DFT results

DD-PBE0 on HSE06 geometries run on wurtzite aluminium nitride [#186], (C_N + Mg_Al) complex, charge 0, spin 1, about Cs symmetry, nucleus: N with 4 Al at 1.88 to 1.90 Å, 2.97 Å from the atom with the most spin, mean of 2 alike (remark: the ground state is unsure; the sign means little, as η is near 1) finished: quadrupole coupling eQVzz/h of ¹⁴N = 0.25 MHz